Simulation summary

Crystal; Space group; Functional; Result
In2GeSe(211); I-42d, no. 122; DFT (r2SCAN); specific surface energy 0.5 J/m2
LiNbO3-type zinc metastannate; R3c, no. 161; DFT (r2SCAN); phonon thermal conductivity κph in the direction where it is highest, from the Boltzmann equation with r2SCAN at 300 K 8.82 W/m·K